Zn5Se4S (R3m)
functional: r²SCAN
remark: signs depend on the cell's orientation
electro-optical coefficient r33: 2.70 pm/V
electro-optical coefficient r22: -1.90 pm/V
electro-optical coefficient r51: -1.30 pm/V
electro-optical coefficient r13: -1.29 pm/V

Ca2SnO4 (Cmce), electrons
functional: r2SCAN + SOC
(PF/τ)_max (300 K): 2.8 ×10¹⁰ W/(m K² s)
(PF/τ)_max (600 K): 7.6 ×10¹⁰ W/(m K² s)
(PF/τ)_max (900 K): 14 ×10¹⁰ W/(m K² s)

MgMn5Se6 (C2/m)
functional: r²SCAN
rms vibrational amplitude of Se in the a direction at 298 K: 0.092 Å
RMS atomic displacement (Se, b axis, 298 K): 0.091 Å
298 K rms displacement ⟨u_c²⟩^(1/2) of selenium atoms: 0.092 Å

Sr3MgSb2O9 (P-3m1)
functional: r²SCAN
formation energy: -2.54 eV atom⁻¹

Ag2ZnSiTe4 (I-42m)
functional: HSE06 + SOC
intrinsic Seebeck coefficient at 600 K with DOS scattering: -542 uV/K
intrinsic Seebeck coefficient at 900 K with DOS scattering: -362 uV/K

Ba4FeTi2O10 (Cmce)
functional: HSE
ε_inf: 4.35
RI: 2.09
birefringence: 0.074
normal-incidence reflectivity from ε_∞: 0.124
electronic polarizability: 31.3 Å³ per formula unit

ScWN3 (P2_1/m), electrons
functional: HSE06 + SOC
(PF/τ)_max (300 K): 6.7 ×10¹⁰ W/(m K² s)
(PF/τ)_max (600 K): 21 ×10¹⁰ W/(m K² s)
(PF/τ)_max (900 K): 36 ×10¹⁰ W/(m K² s)

Y2HfO5 (Pnma)
functional: r²SCAN
frequency of the highest phonon mode: 814 cm⁻¹
frequency of the highest longitudinal optical (LO) mode at the Γ point: 775 cm⁻¹
first moment of the normalized phonon density of states: 334 cm⁻¹
T_D derived from the average phonon frequency: 641 K
widest phononic band gap: 20 cm⁻¹
ZPVE: 62.2 meV/atom